| Crystal | Case | Functional | Attractive force drawing NH back to the surface after 4.62 fs [eV/Å] | Attractive force drawing NH back to the surface after 10.03 fs [eV/Å] | Attractive force drawing NH back to the surface after 16.78 fs [eV/Å] | Attractive force drawing NH back to the surface after 24.39 fs [eV/Å] | Attractive force drawing NH back to the surface after 35.98 fs [eV/Å] | Attractive force drawing NH back to the surface after 52.7 fs [eV/Å] |
|---|---|---|---|---|---|---|---|---|
| β-Si3N4(0001) with 6.0 Si-H and 6.0 NH per nm² | recoil ejection of NH from the surface, recoil: 11.21 eV to whole NH, direction: outward normal, N-Si bonds to surface: 2, depth of group's N below highest atom: 1.22 Å, cell: 1.50 nm², temperature: 0 K, one trajectory | r²SCAN molecular dynamics | 6.10 | 6.35 | 3.69 | 2.64 | 1.35 | 0.89 |